We ran PBEsol ΔSCF on r²SCAN+rVV10 geometries on an O atom (in a molecule with no bond to the surface; bonded to H and C; accepting an H bond from O, donating an H bond to O) of intact adsorbed iPrOH on amorphous SiO2 with 4.1 OH per nm² (coverage 0.69 per nm²) (remark: its lab check passed, but had no case like this; one small patch, and a learned potential made the glass; the surface is metastable, as it has a lower form) and found that its O 1s core ionization energy (relative to the vacuum level of the surface with no adsorbate, calibrated using one experimental peak) is 538.32 eV and its ΔBE(O 1s) vs. the substrate peak is 0.15 eV.
We ran r²SCAN ΔSCF on r²SCAN+rVV10 geometries on an O atom (bonded to C and Hf, and to Ru of the surface; one of 3 alike) of intact adsorbed Hf(OMe)4 on clean Ru(0001) surface (areal coverage of 0.99 per square nanometer) (remark: its lab check passed, but had no case like this) and found that its O 1s core-electron binding energy (CEBE) from E_F on a scale anchored to one measured line is 531.11 eV.
When a surface O atom (bonded to Al, and to Si of the adsorbate; accepting an H bond from O; level with the adsorbate-free surface's top heavy atom) beside the adsorbed product of the step O-H* + SiMe3(NMe2) → O-SiMe3* + HNMe2 on (1-102) face of alpha-phase Al₂O₃, hydroxylated to 4.1 terminally bound and 4.1 bridge-bonded OH per nm² (areal coverage of 0.82 per square nanometer) is calculated with r²SCAN ΔSCF on r²SCAN+rVV10 geometries (remark: its lab check passed, but had no case like this; the product may have lower forms), the O 1s core ionization energy (relative to the vacuum level of the surface with no adsorbate, calibrated using one experimental peak) is 535.28 eV, the ΔBE(O 1s) vs. the substrate peak is -0.54 eV, the initial-state component of the O 1s binding energy shift with respect to the substrate line is -0.68 eV and the final-state contribution to the O 1s core-level shift relative to the substrate peak is 0.14 eV.
We ran r²SCAN ΔSCF on r²SCAN+rVV10 geometries on a surface O atom (bonded to H and Hf, and to Hf of the adsorbate; donating an H bond to I; 0.1 Å above the adsorbate-free surface's top heavy atom) beside the adsorbed product of the step O-H* + HfI4 → O-HfI3* + HI on hydroxylated (-111) face of monoclinic-phase HfO₂ bearing 2.3 terminal and 2.3 bridging OH groups per square nanometer (areal coverage of 0.76 per square nanometer) (remark: its lab check passed, but had no case like this; the product may have lower forms) and found that its O 1s core ionization energy (relative to the vacuum level of the surface with no adsorbate, calibrated using one experimental peak) is 536.73 eV, its ΔBE(O 1s) vs. the substrate peak is 1.53 eV, its initial-state component of the O 1s binding energy shift with respect to the substrate line is 0.80 eV and its final-state contribution to the O 1s core-level shift relative to the substrate peak is 0.73 eV.
We ran PBEsol ΔSCF on r²SCAN+rVV10 geometries on a surface O atom (bonded to Ir, and to C of the adsorbate; 0.8 Å above the adsorbate-free surface's top heavy atom) beside reacted dicobalt hexacarbonyl tert-butylacetylene (split into C10H10Co2O4 (on Ir), CO (on Ir and O) and CO2 (with O from the slab, with no bond to the surface)) on (111) surface of iridium with 25% of its fcc hollows occupied by oxygen in a 2×2 superstructure (areal coverage of 0.98 per square nanometer) (remark: its lab check passed, but had no case like this; other products may be lower) and found that its O 1s core-electron binding energy (CEBE) from E_F on a scale anchored to one measured line is 530.49 eV.